- Na2CdCl2Br2 in I4/mmm: SOGGA (remark: without LO-TO splitting) maximum zone-center phonon frequency (no LO-TO splitting) 276 cm^-1
- CuZrGe in I4/mmm: DFT (r2SCAN) theoretical E_g 0.00 eV
- In2AlBN4 in I-4, +1% uniaxial strain along [110]: DFT (r2SCAN) theoretical E_g 1.79 eV
- ordered In0.8Al0.2P0.2As0.8 in Imm2, +1% uniaxial strain along [100]: PET-OMAD-S (machine-learned potential) energy difference ΔE with respect to the unstrained lattice 0.622 meV per atom, uniaxial tensile stress (negative in compression) 0.743 GPa